{"formula": "La4Te7", "sg": "P-42m", "xc": "r²SCAN+rVV10", "mean atoms-in-molecules (AIM) basin volume for La [Å³]": 23.3, "mean atoms-in-molecules (AIM) basin volume for Te [Å³]": 39.4}
{"formula": "Sn6Au5", "sg": "C2/m", "xc": "r2SCAN", "mean atoms-in-molecules (AIM) basin volume for Au [Å³]": 25.9, "mean atoms-in-molecules (AIM) basin volume for Sn [Å³]": 24.3}
{"formula": "AgBaSb2", "sg": "P4/nmm", "xc": "r²SCAN+rVV10", "mean atoms-in-molecules (AIM) basin volume for Ba [Å³]": 28.3, "mean atoms-in-molecules (AIM) basin volume for Ag [Å³]": 21.3, "mean atoms-in-molecules (AIM) basin volume for Sb [Å³]": 36.2}
{"formula": "In3O3N", "sg": "Ima2", "xc": "r2SCAN", "mean atoms-in-molecules (AIM) basin volume for In [Å³]": 13.2, "mean atoms-in-molecules (AIM) basin volume for O [Å³]": 14.1, "mean atoms-in-molecules (AIM) basin volume for N [Å³]": 14.4}
{"formula": "Ag2RhLa8", "sg": "C2/m", "xc": "r2SCAN", "mean atoms-in-molecules (AIM) basin volume for La [Å³]": 29.6, "mean atoms-in-molecules (AIM) basin volume for Rh [Å³]": 33.8, "mean atoms-in-molecules (AIM) basin volume for Ag [Å³]": 34.5}
{"formula": "Al2RhTa", "sg": "P4/mmm", "xc": "r2SCAN", "mean atoms-in-molecules (AIM) basin volume for Ta [Å³]": 20.2, "mean atoms-in-molecules (AIM) basin volume for Rh [Å³]": 22.9, "mean atoms-in-molecules (AIM) basin volume for Al [Å³]": 8.1}
{"formula": "Nb3SeI6Cl", "sg": "P3m1", "xc": "r²SCAN+rVV10", "mean atoms-in-molecules (AIM) basin volume for Nb [Å³]": 15.3, "mean atoms-in-molecules (AIM) basin volume for Se [Å³]": 28.3, "mean atoms-in-molecules (AIM) basin volume for I [Å³]": 38.5, "mean atoms-in-molecules (AIM) basin volume for Cl [Å³]": 28.6}
{"formula": "InB3O6", "sg": "C2", "xc": "r2SCAN", "mean atoms-in-molecules (AIM) basin volume for In [Å³]": 12.9, "mean atoms-in-molecules (AIM) basin volume for B [Å³]": 1.5, "mean atoms-in-molecules (AIM) basin volume for O [Å³]": 16.5}
{"formula": "Sn2ZrSc3", "sg": "P-4m2", "xc": "r2SCAN", "mean atoms-in-molecules (AIM) basin volume for Sc [Å³]": 13.8, "mean atoms-in-molecules (AIM) basin volume for Zr [Å³]": 23.7, "mean atoms-in-molecules (AIM) basin volume for Sn [Å³]": 38.9}
{"formula": "C5H10Cl4N3O2P3", "sg": "P-1", "xc": "r²SCAN+rVV10", "mean atoms-in-molecules (AIM) basin volume for C [Å³]": 8.1, "mean atoms-in-molecules (AIM) basin volume for H [Å³]": 6.9, "mean atoms-in-molecules (AIM) basin volume for P [Å³]": 4.2, "mean atoms-in-molecules (AIM) basin volume for O [Å³]": 14.3, "mean atoms-in-molecules (AIM) basin volume for N [Å³]": 19.6, "mean atoms-in-molecules (AIM) basin volume for Cl [Å³]": 31.5}
{"formula": "AgCa2Sr2", "sg": "I41/amd", "xc": "r2SCAN", "mean atoms-in-molecules (AIM) basin volume for Sr [Å³]": 30.8, "mean atoms-in-molecules (AIM) basin volume for Ca [Å³]": 42.7, "mean atoms-in-molecules (AIM) basin volume for Ag [Å³]": 60.7}
{"formula": "Zn3Pt4Sr2Ge", "sg": "P-4m2", "xc": "r2SCAN", "mean atoms-in-molecules (AIM) basin volume for Sr [Å³]": 17.8, "mean atoms-in-molecules (AIM) basin volume for Pt [Å³]": 25.3, "mean atoms-in-molecules (AIM) basin volume for Zn [Å³]": 13.8, "mean atoms-in-molecules (AIM) basin volume for Ge [Å³]": 16.8}
{"formula": "HfCs2Te3O12", "sg": "R-3m", "xc": "r2SCAN", "mean atoms-in-molecules (AIM) basin volume for Cs [Å³]": 34.8, "mean atoms-in-molecules (AIM) basin volume for Hf [Å³]": 9.8, "mean atoms-in-molecules (AIM) basin volume for Te [Å³]": 8.4, "mean atoms-in-molecules (AIM) basin volume for O [Å³]": 14.3}
{"formula": "AgPtMgY", "sg": "F-43m", "xc": "r2SCAN", "mean atoms-in-molecules (AIM) basin volume for Y [Å³]": 14.4, "mean atoms-in-molecules (AIM) basin volume for Mg [Å³]": 6.5, "mean atoms-in-molecules (AIM) basin volume for Pt [Å³]": 32.6, "mean atoms-in-molecules (AIM) basin volume for Ag [Å³]": 25.4}
{"formula": "CsCuZnSe2", "sg": "Cmme", "xc": "r²SCAN+rVV10", "mean atoms-in-molecules (AIM) basin volume for Cs [Å³]": 36.2, "mean atoms-in-molecules (AIM) basin volume for Cu [Å³]": 18.5, "mean atoms-in-molecules (AIM) basin volume for Zn [Å³]": 14.0, "mean atoms-in-molecules (AIM) basin volume for Se [Å³]": 32.5}
{"formula": "S", "sg": "C2", "xc": "r²SCAN+rVV10", "mean atoms-in-molecules (AIM) basin volume for S [Å³]": 25.1}
{"formula": "Bi2ErTl3Se6", "sg": "C2/m", "xc": "r²SCAN+rVV10", "mean atoms-in-molecules (AIM) basin volume for Tl [Å³]": 30.4, "mean atoms-in-molecules (AIM) basin volume for Er [Å³]": 16.0, "mean atoms-in-molecules (AIM) basin volume for Bi [Å³]": 23.7, "mean atoms-in-molecules (AIM) basin volume for Se [Å³]": 32.3}
{"formula": "ordered Sr2.5Ca0.5Ag", "sg": "Immm", "xc": "r2SCAN", "mean atoms-in-molecules (AIM) basin volume for Sr [Å³]": 31.4, "mean atoms-in-molecules (AIM) basin volume for Ca [Å³]": 76.7, "mean atoms-in-molecules (AIM) basin volume for Ag [Å³]": 56.1}
{"formula": "Sc4SiSb", "sg": "C2/c", "xc": "r2SCAN", "mean atoms-in-molecules (AIM) basin volume for Sc [Å³]": 15.7, "mean atoms-in-molecules (AIM) basin volume for Si [Å³]": 28.7, "mean atoms-in-molecules (AIM) basin volume for Sb [Å³]": 39.1}
{"formula": "MnMgTl2Br6", "sg": "P21/c", "xc": "r²SCAN+U+rVV10", "mean atoms-in-molecules (AIM) basin volume for Tl [Å³]": 30.7, "mean atoms-in-molecules (AIM) basin volume for Mg [Å³]": 6.0, "mean atoms-in-molecules (AIM) basin volume for Mn [Å³]": 12.2, "mean atoms-in-molecules (AIM) basin volume for Br [Å³]": 34.5}
{"formula": "ZrSc3N3", "sg": "I-43m", "xc": "r2SCAN", "mean atoms-in-molecules (AIM) basin volume for Sc [Å³]": 10.0, "mean atoms-in-molecules (AIM) basin volume for Zr [Å³]": 20.6, "mean atoms-in-molecules (AIM) basin volume for N [Å³]": 14.1}
{"formula": "Y3Cu2Ge3", "sg": "Cmcm", "xc": "r2SCAN", "mean atoms-in-molecules (AIM) basin volume for Y [Å³]": 16.6, "mean atoms-in-molecules (AIM) basin volume for Cu [Å³]": 16.5, "mean atoms-in-molecules (AIM) basin volume for Ge [Å³]": 24.6}
{"formula": "Na2RaSnS4", "sg": "I-42m", "xc": "r²SCAN+rVV10", "mean atoms-in-molecules (AIM) basin volume for Na [Å³]": 10.3, "mean atoms-in-molecules (AIM) basin volume for Ra [Å³]": 31.9, "mean atoms-in-molecules (AIM) basin volume for Sn [Å³]": 17.7, "mean atoms-in-molecules (AIM) basin volume for S [Å³]": 36.4}
{"formula": "KSF5", "sg": "Cc", "xc": "r2SCAN", "mean atoms-in-molecules (AIM) basin volume for K [Å³]": 20.0, "mean atoms-in-molecules (AIM) basin volume for S [Å³]": 11.1, "mean atoms-in-molecules (AIM) basin volume for F [Å³]": 15.2}